{"formula": "Fe₆CdGe₆", "sg": "No. 63", "xc": "PBE", "cell length a [Å]": 8.114, "unit cell dimension b [Å]": 17.67, "cell parameter along the c axis [Å]": 5.097}
{"formula": "As₄S₃Se₃", "case": "2D form", "xc": "LDA", "calculated direct band gap [eV]": 1.084}
{"formula": "TbMnIrAs₂", "sg": "No. 129", "xc": "PBE", "formation energy from the elements [eV per atom]": -0.62}
{"formula": "K₂PbBrF₆", "sg": "No. 225", "xc": "PET-MAD-S 1.6 (machine-learned potential)", "formation energy from the elements [eV per atom]": -2.09}
{"formula": "Zn₃Si₂GeN₆", "sg": "No. 157", "xc": "PBE", "cell length a [Å]": 5.403, "cell parameter along the c axis [Å]": 5.296, "density [g/cc]": 5.072, "⟨d_NN⟩ [Å]": 1.812, "shortest center-to-vertex distance in the Ge coordination polyhedron [Å]": 1.784, "longest Ge bond length in the first coordination shell [Å]": 1.784}
{"formula": "YNi₃B₄O₁₂", "sg": "No. 155", "xc": "PBE+U", "formation energy from the elements [eV per atom]": -2.27}
{"formula": "Cs₂LiGaI₆", "sg": "No. 123", "xc": "PBEsol", "formation energy from the elements [eV per atom]": -1.17}
{"formula": "Na3LiCrO4", "sg": "P-1", "xc": "PBE+U", "magnetic moment [μ_B/atom]": 0.22}